DFT results

When an O vacancy in amorphous InGaZnO4 of low density (4.75 g/cm³) (mean over 3 sites with 3 In around the O site) is calculated with HSE (remark: a learned potential made the glass; not checked against measurements; the RPA puts such levels lower in energy), the transition level below conduction band (+2/0) is 0.42 eV. When one N atom replacing one O atom in amorphous In-Ga-Zn oxide (In:Ga:Zn atomic ratio 1:4:1) (at an O site with original Ga–O bond lengths of 1.85, 1.91 and 2.01 Å) is calculated with HISS (remark: a learned potential made the glass; not checked against measurements, and a related check on crystals missed; one site in one model; includes a lasting rearrangement of the glass), the transition level below conduction band (+1/-1) is 1.12 eV. We ran r²SCAN on interstitial H in amorphous In-W-Zn-O with an In:W:Zn atomic ratio of 3:1:2 (averaged over samples) (remark: a learned potential made the glass; not checked against measurements; the RPA puts such levels lower in energy; single trapped electrons weren't searched, and may be lower in hybrids) and found that its transition level below conduction band (+1/-1, between each charge's most stable site, counting only the hydride at -1) is -0.51 eV and its transition level below conduction band (+1/-1, between each charge's most stable site) is -0.13 eV. We ran HSE on one H sitting in an O vacancy of amorphous In-Nb oxide having In:Nb = 5:1 (site mean) (remark: a learned potential made the glass; not checked against measurements; the RPA puts such levels lower in energy; single trapped electrons weren't searched, and may be lower in hybrids; some of its traps are shallow in r2SCAN, and may ionise in a larger cell) and found that its transition level below conduction band (+1/-1) is -0.71 eV and its transition level below conduction band (+1/-1, after any downhill hop at each charge) is -0.95 eV. When interstitial oxygen in amorphous indium zinc oxide (In:Zn = 5:1) (site whose q = 0 optimized structure is a peroxide, cation distances 2.26 and 2.33 Å (both In) for one O, 2.06 Å (Zn), 2.29 Å (In) and 2.36 Å (In) for the other) is calculated with HISS (remark: a learned potential made the glass; not checked against measurements, and a related check on crystals missed; one site in one model; includes a lasting rearrangement of the glass), the transition level below conduction band (0/-2) is 0.96 eV. When interstitial oxygen in amorphous gallium zinc oxide (Ga:Zn = 1:1) (where the defect of charge 0 is a peroxide species, first O coordinated to Ga at 1.93 Å and Zn at 2.02 Å, second to Zn at 1.96 and 1.96 Å) is calculated with HSE (remark: a learned potential made the glass; not checked against measurements, and a related check on crystals missed; the RPA puts such levels lower in energy; one site in one model; may include the glass's own relaxation), the transition level below conduction band (0/-2) is 1.43 eV. When one Cl atom replacing one O atom in amorphous In-Ga-Zn oxide (In:Ga:Zn atomic ratio 1:1:4) (at an O position whose bonds measured 1.91 and 1.92 Å to Zn and 2.08 Å to In before the defect was introduced) is calculated with HSE (remark: a learned potential made the glass; not checked against measurements; one site in one model; one of its charges may have a lower form; includes a lasting rearrangement of the glass), the transition level below conduction band (+1/-1) is -0.80 eV. When interstitial oxygen in amorphous indium gallium oxide (In:Ga = 1:1) (where at net charge 0 the defect is a peroxide dumbbell, its two O ends bound to In at 2.26/2.31/2.41 Å and 2.16/2.30 Å respectively) is calculated with HSE (remark: a learned potential made the glass; not checked against measurements, and a related check on crystals missed; the RPA puts such levels lower in energy; one site in one model), the transition level below conduction band (0/-2) is 1.10 eV.